Computed values

Q: What does r2SCAN meta-GGA give for KYB12 (Fm-3m)?
A: The CIELAB lightness L* is 65, the a* is -3, the CIE b* is 1 and the C* value in CIELAB color space is 3.

Task: estimate the r2SCAN meta-GGA result for ZrNi2ZnAl4 (I4/mmm).
Answer: CIELAB lightness L* 73, a* 1, CIE b* 0.00 and C* value in CIELAB color space 1

Task: estimate the r2SCAN meta-GGA result for UNiGa5 (P4/mmm).
Answer: CIELAB lightness L* 81, a* 2, CIE b* 2 and C* value in CIELAB color space 3

Task: estimate the r2SCAN+rVV10 result for tetragonal Ba2PdAg3Bi4 (No. 115).
Answer: CIELAB lightness L* 71, a* -1, CIE b* -5 and C* value in CIELAB color space 5

Q: What does r2SCAN meta-GGA give for orthorhombic Y2BiTeO8 (No. 65)?
A: The CIELAB lightness L* is 42, the a* is -6, the CIE b* is -1 and the C* value in CIELAB color space is 6.

Task: estimate the r2SCAN meta-GGA result for rhombohedral LaRh2Ga (No. 166).
Answer: CIELAB lightness L* 81, a* -3, CIE b* 1 and C* value in CIELAB color space 4

Q: What does r2SCAN meta-GGA give for tetragonal V2Ru3 (No. 139)?
A: The CIELAB lightness L* is 85, the a* is -1, the CIE b* is 0.00 and the C* value in CIELAB color space is 1.

Q: What does r2SCAN meta-GGA give for Ni7P3 (R-3)?
A: The CIELAB lightness L* is 75, the a* is 3, the CIE b* is 6 and the C* value in CIELAB color space is 7.

Q: What does r2SCAN meta-GGA give for trigonal Ti8Sn2C3N3 (No. 164)?
A: The CIELAB lightness L* is 79, the a* is 4, the CIE b* is 7 and the C* value in CIELAB color space is 8.

Task: estimate the r2SCAN meta-GGA result for Sr8Mg (I4/mmm).
Answer: CIELAB lightness L* 87, a* -4, CIE b* 11 and C* value in CIELAB color space 12

Task: estimate the r2SCAN meta-GGA result for luberoite (Pt5Se4).
Answer: CIELAB lightness L* 78, a* -2, CIE b* 7 and C* value in CIELAB color space 7

Task: estimate the r2SCAN+rVV10 result for La3P2S (Immm).
Answer: CIELAB lightness L* 59, a* -1, CIE b* 0.00 and C* value in CIELAB color space 1

Q: What does r2SCAN meta-GGA give for Y2AuGa (P4/mmm)?
A: The CIELAB lightness L* is 80, the a* is 0.00, the CIE b* is 8 and the C* value in CIELAB color space is 8.

Q: What does r2SCAN meta-GGA give for trigonal Sc2Mg3Ag4 (No. 164)?
A: The CIELAB lightness L* is 77, the a* is 5, the CIE b* is 9 and the C* value in CIELAB color space is 10.

Task: estimate the r2SCAN meta-GGA result for Ca2RhSn6 (Amm2).
Answer: CIELAB lightness L* 79, a* 1, CIE b* 5 and C* value in CIELAB color space 5

Task: estimate the r2SCAN meta-GGA result for tetragonal MnRh4AuGa2 (No. 123).
Answer: CIELAB lightness L* 78, a* -1, CIE b* 1 and C* value in CIELAB color space 1